Calculated properties

Be (space group P63/mmc) / PBE / lowest ω_opt(Γ) (< 0 if imaginary): 470.6 1/cm
rock-salt ZrC (space group Fm-3m) / PBE / bulk modulus: 222 GPa [observed: bulk modulus = 220 GPa (single crystal, 298 K)]